Simulation summary

Q: What does PBE give for chalcopyrite magnesium silicon nitride (#122) (remark: doubtful: it includes the strain energy of another functional's geometry)?
A: The relative total energy (Pna21 phase taken as zero) is 29.57 meV/atom.

Task: estimate the LDA result for aluminum(III) oxide (#148) (remark: doubtful: it includes the strain energy of another functional's geometry).
Answer: relative total energy (Pna21 phase taken as zero) 42.20 meV/atom

Q: What does MACE-MPA-0 (machine-learned potential) give for low quartz (silicon(IV) oxide)?
A: The relative total energy (Pna21 phase taken as zero) is 10.10 meV/atom.

Q: What does PBEsol give for alpha-NaFeO2-type lithium selenoindate (remark: doubtful: it includes the strain energy of another functional's geometry)?
A: The relative total energy (Pna21 phase taken as zero) is -0.340 meV/atom.

Q: What does PBE give for zinc germanium dinitride (#156) (remark: doubtful: it includes the strain energy of another functional's geometry)?
A: The relative total energy (Pna21 phase taken as zero) is 194.0 meV/atom.